{"formula": "LiBSiS4", "sg": "I-4", "xc": "SevenNet-l3i5 (machine-learned potential)", "formation energy from the elements [eV per atom]": -0.7}